Computed values

BaPt4In6 in P-6m2
functional: r2SCAN
Im ε$_{inter}$ at ħω = 3 eV: 8.9
Im ε$_{inter}$ at ħω = 5 eV: 6.1

Ge$_{2}$SiAs$_{3}$ in C2/m
functional: r2SCAN+rVV10
mean Ge Bader volume: 19.6 Å^3
mean Si Bader volume: 15.2 Å^3
mean As Bader volume: 28.7 Å^3